{"compound": "Ti6PtGe", "space_group": "Pm-3, No. 200", "method": "DFT (r2SCAN)", "density [g/cm³]": 7.24, "energy above competing phases [meV/atom]": 22, "cohesive energy [eV/atom]": 5.28, "states at Fermi level [per eV per atom]": 1.02}
{"compound": "CuCl", "space_group": "Cmme, No. 67", "expt.": "CuCl (F-43m): cohesive energy 144.4 kcal/mol, or 3.131 eV per atom (298 K); CuCl (phase not stated): density 4.14 g/cm³ (cubic crystals)", "method": "r²SCAN+rVV10", "density [g/cm³]": 3.91, "energy above competing phases [meV/atom]": 74, "cohesive energy [eV/atom]": 3.28}
{"compound": "Ta3B2C2", "space_group": "Immm, No. 71", "method": "DFT-PBE", "density [g/cm³]": 13.55, "energy above competing phases [meV/atom]": 528, "cohesive energy [eV/atom]": 7.63, "states at Fermi level [per eV per atom]": 0.40}
{"compound": "CdMnCrO4", "space_group": "P4122, No. 91", "method": "r²SCAN+U", "density [g/cm³]": 5.77, "energy above competing phases [meV/atom]": 19}
{"compound": "CsTaSe5", "space_group": "P21, No. 4", "method": "r²SCAN+rVV10", "density [g/cm³]": 5.28, "cohesive energy [eV/atom]": 3.98}
{"compound": "BeMoO4", "space_group": "I-4, No. 82", "method": "r²SCAN+U", "density [g/cm³]": 2.46}
{"compound": "ZnV2O4", "space_group": "I41/a, No. 88", "expt.": "ZnV2O4 (Fd-3m): density 5100 kg/m³, or 5.1 g/cm³", "method": "r²SCAN+U", "density [g/cm³]": 5.16, "energy above competing phases [meV/atom]": -50}
{"compound": "TlAgCa2O4", "space_group": "Cmmm, No. 65", "method": "DFT (r2SCAN)", "density [g/cm³]": 6.81, "energy above competing phases [meV/atom]": 16, "cohesive energy [eV/atom]": 4.44, "states at Fermi level [per eV per atom]": 0.07}
{"compound": "Ba3Ru2O7", "space_group": "I4/mmm", "method": "DFT (r2SCAN)", "density [g/cm³]": 6.98, "energy above competing phases [meV/atom]": 9, "cohesive energy [eV/atom]": 5.41, "states at Fermi level [per eV per atom]": 0.17}
{"compound": "CsSr2Cr2F11", "space_group": "I4/mmm", "method": "r²SCAN+U", "density [g/cm³]": 4.08, "energy above competing phases [meV/atom]": 2}
{"compound": "Lu2CoGe2", "space_group": "C2/m, No. 12", "method": "DFT (r2SCAN)", "density [g/cm³]": 10.03, "energy above competing phases [meV/atom]": 12, "cohesive energy [eV/atom]": 4.96, "states at Fermi level [per eV per atom]": 0.48}
{"compound": "B-type Sc2O3", "space_group": "C2/m", "expt.": "density 4.163 g/cm³ (monoclinic); Sc2O3 (Ia-3): cohesive energy 7.07 eV per atom (heats of formation)", "method": "DFT (r2SCAN)", "density [g/cm³]": 4.14, "energy above competing phases [meV/atom]": 66, "cohesive energy [eV/atom]": 7.11}
{"compound": "KHP2O6", "space_group": "P1, No. 1", "method": "DFT (r2SCAN)", "density [g/cm³]": 1.80, "cohesive energy [eV/atom]": 4.84}
{"compound": "NH2Cl", "space_group": "Cmc21, No. 36", "method": "r²SCAN+D4", "density [g/cm³]": 1.77, "energy above competing phases [meV/atom]": 444}
{"compound": "Sc2Pt3Ge2", "space_group": "Pbam, No. 55", "method": "DFT (r2SCAN)", "density [g/cm³]": 11.60, "energy above competing phases [meV/atom]": -2, "cohesive energy [eV/atom]": 5.79, "states at Fermi level [per eV per atom]": 0.23}
{"compound": "Y6Ni9Zn14", "space_group": "Fm-3m, No. 225", "method": "DFT (r2SCAN)", "density [g/cm³]": 7.32, "cohesive energy [eV/atom]": 3.38, "states at Fermi level [per eV per atom]": 0.573}
{"compound": "CsGaF4", "space_group": "I41/a, No. 88", "method": "DFT (r2SCAN)", "density [g/cm³]": 3.81, "cohesive energy [eV/atom]": 4.12}
{"compound": "RaTiS3", "space_group": "Cmc21, No. 36", "method": "r²SCAN+rVV10", "density [g/cm³]": 5.16, "energy above competing phases [meV/atom]": -44, "cohesive energy [eV/atom]": 5.13}
{"compound": "Ba2MnPuO6", "space_group": "Fm-3m, No. 225", "method": "r²SCAN+U", "density [g/cm³]": 7.58, "energy above competing phases [meV/atom]": 19}
{"compound": "Li2BaMg2Si2", "space_group": "R-3m", "method": "DFT (r2SCAN)", "density [g/cm³]": 2.70, "energy above competing phases [meV/atom]": -6, "cohesive energy [eV/atom]": 2.93, "states at Fermi level [per eV per atom]": 0.06}
{"compound": "LiMnCrF6", "space_group": "P-31c", "expt.": "LiMnCrF6 (trigonal, P321): density 3.64 g/cm³ (pycnometry)", "method": "r²SCAN+U", "density [g/cm³]": 3.76}
{"compound": "Co7O8", "space_group": "I-4m2, No. 119", "method": "r²SCAN+U", "density [g/cm³]": 4.91}
{"compound": "LiIrO3", "space_group": "C2/m, No. 12", "method": "DFT (r2SCAN)", "density [g/cm³]": 7.35, "cohesive energy [eV/atom]": 4.68}
{"compound": "Na5BaSb3", "space_group": "P4/mmm", "method": "r²SCAN+rVV10", "density [g/cm³]": 3.87, "cohesive energy [eV/atom]": 2.48, "states at Fermi level [per eV per atom]": 0.042}
{"compound": "MnO(OH)", "space_group": "Cmc21, No. 36", "expt.": "MnO(OH) (manganite (γ), P21/c): density 4.3 g/cm³", "method": "r²SCAN+U+rVV10", "density [g/cm³]": 4.00, "energy above competing phases [meV/atom]": 40}
{"compound": "LiCuNbO4", "space_group": "C2/c, No. 15", "method": "DFT (r2SCAN)", "density [g/cm³]": 4.74, "energy above competing phases [meV/atom]": 79, "cohesive energy [eV/atom]": 5.46}
{"compound": "BaMgSi", "space_group": "P4/nmm, No. 129", "expt.": "density 3.81 g/cm³ (anti-PbFCl type, directly measured density)", "method": "DFT-PBE", "density [g/cm³]": 3.70, "cohesive energy [eV/atom]": 3.05, "states at Fermi level [per eV per atom]": 0.10}
{"compound": "Zr2Mn3Si", "space_group": "R-3m", "method": "DFT (r2SCAN)", "density [g/cm³]": 6.59, "energy above competing phases [meV/atom]": 76, "cohesive energy [eV/atom]": 4.68, "states at Fermi level [per eV per atom]": 0.71}
{"compound": "ZrVP", "space_group": "Pnma, No. 62", "method": "DFT-PBEsol", "density [g/cm³]": 6.44, "states at Fermi level [per eV per atom]": 0.51}
{"compound": "NaNi4O4F", "space_group": "P2/m", "method": "DFT (r2SCAN)", "density [g/cm³]": 5.90, "energy above competing phases [meV/atom]": 95, "cohesive energy [eV/atom]": 4.62}
{"compound": "Mn4Rh3Te4", "space_group": "Amm2, No. 38", "method": "r²SCAN+rVV10", "density [g/cm³]": 7.77, "cohesive energy [eV/atom]": 4.19, "states at Fermi level [per eV per atom]": 0.375}
{"compound": "TeO2", "space_group": "P41212", "expt.": "density 6 g/cm³ (paratellurite, 293 K), cohesive energy 3.57 eV per atom (heats of formation)", "method": "DFT (r2SCAN)", "density [g/cm³]": 5.05, "energy above competing phases [meV/atom]": -64, "cohesive energy [eV/atom]": 3.71}